{"formula": "(11-20)-oriented TaFeB4 surface", "sg": "P6/mmm", "case": "9.3 Å slab", "xc": "PBEsol+DMFT", "maximum long-time d-shell magnetic moment in the paramagnetic phase [Bohr magnetons]": 0.683, "instantaneous d-shell moment (maximum over sites) [Bohr magnetons]": 1.814, "ratio of the quasiparticle effective mass to the band mass": 1.418}
{"formula": "MnFe7", "sg": "I4/mmm", "xc": "PBEsol+DMFT", "maximum long-time d-shell magnetic moment in the paramagnetic phase [Bohr magnetons]": 1.859, "instantaneous d-shell moment (maximum over sites) [Bohr magnetons]": 2.639}
{"formula": "Nb3CrAl2C2", "sg": "P3m1", "case": "neutral Al vacancy (12-fold site), 32-atom cell", "xc": "PBEsol+DMFT", "maximum long-time d-shell magnetic moment in the paramagnetic phase [Bohr magnetons]": 0.421, "instantaneous d-shell moment (maximum over sites) [Bohr magnetons]": 2.011}
{"formula": "Mo2RhPt", "sg": "P4/mmm", "case": "neutral Mo(Pt) defect, 32-atom supercell", "xc": "PBEsol+DMFT", "maximum long-time d-shell magnetic moment in the paramagnetic phase [Bohr magnetons]": 0.148, "instantaneous d-shell moment (maximum over sites) [Bohr magnetons]": 1.771}
{"formula": "B19 TiAu", "case": "Hf(Ti) defect, on 1 of 16 sublattice sites", "xc": "PBEsol+DMFT", "maximum long-time d-shell magnetic moment in the paramagnetic phase [Bohr magnetons]": 0.663, "instantaneous d-shell moment (maximum over sites) [Bohr magnetons]": 1.765}
{"formula": "(001)-oriented Fe2Pd6Ag surface", "sg": "C2/m", "case": "7.6 Å slab", "xc": "PBEsol+DMFT", "maximum long-time d-shell magnetic moment in the paramagnetic phase [Bohr magnetons]": 3.128, "instantaneous d-shell moment (maximum over sites) [Bohr magnetons]": 3.199}
{"formula": "Hf2TaFe", "sg": "Fmmm", "xc": "PBEsol+DMFT", "maximum long-time d-shell magnetic moment in the paramagnetic phase [Bohr magnetons]": 0.632, "instantaneous d-shell moment (maximum over sites) [Bohr magnetons]": 1.784, "ratio of the quasiparticle effective mass to the band mass": 1.544}
{"formula": "ε-iron monosilicide", "case": "vanadium on the Fe site, on 1 of 16 sublattice sites", "xc": "PBEsol+DMFT", "maximum long-time d-shell magnetic moment in the paramagnetic phase [Bohr magnetons]": 0.366, "instantaneous d-shell moment (maximum over sites) [Bohr magnetons]": 1.835}
{"formula": "CrPdAs", "sg": "Pnma", "case": "(001) surface, 11.3 Å film", "xc": "PBEsol+DMFT", "maximum long-time d-shell magnetic moment in the paramagnetic phase [Bohr magnetons]": 3.973, "instantaneous d-shell moment (maximum over sites) [Bohr magnetons]": 4.122}
{"formula": "hexagonal palladium silicide", "case": "Mn(Si) defect (site 1 of 2), doped with 16.7% manganese", "xc": "PBEsol+DMFT", "maximum long-time d-shell magnetic moment in the paramagnetic phase [Bohr magnetons]": 4.227, "instantaneous d-shell moment (maximum over sites) [Bohr magnetons]": 4.290}
{"formula": "Mg2ZnNiO4", "sg": "Cmmm", "xc": "PBEsol+DMFT", "remark": "not the ground state", "maximum long-time d-shell magnetic moment in the paramagnetic phase [Bohr magnetons]": 1.881, "instantaneous d-shell moment (maximum over sites) [Bohr magnetons]": 1.911}
{"formula": "CoPdNi2", "sg": "R3m", "xc": "PBEsol+DMFT", "maximum long-time d-shell magnetic moment in the paramagnetic phase [Bohr magnetons]": 1.190, "instantaneous d-shell moment (maximum over sites) [Bohr magnetons]": 1.756, "ratio of the quasiparticle effective mass to the band mass": 2.584}
{"formula": "beta-LiPb", "sg": "Pm-3m", "case": "Ni substituting for Li, 12.5% Ni", "xc": "PBEsol+DMFT", "maximum long-time d-shell magnetic moment in the paramagnetic phase [Bohr magnetons]": 0.075, "instantaneous d-shell moment (maximum over sites) [Bohr magnetons]": 0.953}
{"formula": "tantala (Ta2O5)", "sg": "Pmmn", "case": "Mn(Ta) defect, doped with 25% manganese", "xc": "PBEsol+DMFT", "maximum long-time d-shell magnetic moment in the paramagnetic phase [Bohr magnetons]": 2.002, "instantaneous d-shell moment (maximum over sites) [Bohr magnetons]": 2.527}
{"formula": "(010)-oriented TlNi3O6 surface", "sg": "C2/m", "case": "8.4 Å slab", "xc": "PBEsol+DMFT", "maximum long-time d-shell magnetic moment in the paramagnetic phase [Bohr magnetons]": 0.997, "instantaneous d-shell moment (maximum over sites) [Bohr magnetons]": 1.389}
{"formula": "Fe3Pt2Ni", "sg": "P4/mmm", "xc": "PBEsol+DMFT", "maximum long-time d-shell magnetic moment in the paramagnetic phase [Bohr magnetons]": 2.605, "instantaneous d-shell moment (maximum over sites) [Bohr magnetons]": 2.827}